Calculated properties

formula & symmetry & case & functional & remark & highest phonon wavenumber at q = 0 (without LO–TO splitting) [cm^-1] \\
\hline
IrGe2 & No. 58 & - & DFT-PBEsol & without LO-TO splitting & 269 \\
HfTi2S6 & P-31m & -1.5% biaxial strain in the (0001) plane & r2SCAN+D3(BJ) & without LO-TO splitting & 371 \\